- 4H-silicon carbide, vacancy–H complex (V_Si–H_i), in its lowest form at each charge: r2SCAN meta-GGA (remark: the spin is unsure; its two charges lie on unlike sites or axes; not checked against measurements) E(2-/-) - E_VBM 1.94 eV, pressure coefficient of ε(-1/-2) − EV 5 meV/GPa, pressure derivative of the (-1/-2) level depth below the conduction-band minimum -3 meV/GPa
- B-Ta2O5 (C2/c), B on O's site, on the 8f site with 2 Ta neighbours at a mean 1.92 Å: HSE06 hybrid DFT (remark: an unsure finite-size correction; the host's gap is unsure) E(3+/5+) - E_VBM 3.57 eV, E_CBM - E(3+/5+) 1.18 eV